Computed values

| Crystal | Symmetry | Case | Functional | Remark | Result |
|---|---|---|---|---|---|
| 4H-SiC | P63mc | interstitial B, with the pure elements as reservoirs | r2SCAN with HSE06 band edges | a lower state may be missing; not checked against measurements | formation energy (EF = Eg/2) 5.39 eV; equilibrium charge state for a mid-gap Fermi level 1 e |
| one Li adatom on unsupported monolayer graphene bearing a divacancy in the 555-777 configuration | - | - | rev-vdW-DF2 on r2SCAN+rVV10 geometries | the same calculation in r2SCAN+rVV10 missed its lab check | binding energy at the global-minimum site with respect to the free atom, positive if bound 2.49 eV; transition-state energy relative to the isolated atom, for passage through the sheet 0.37 eV; most favourable site energy, adatom on the perfect sheet taken as zero -1.18 eV; energy of the penetration transition state referenced to the adatom on the pristine sheet 1.68 eV |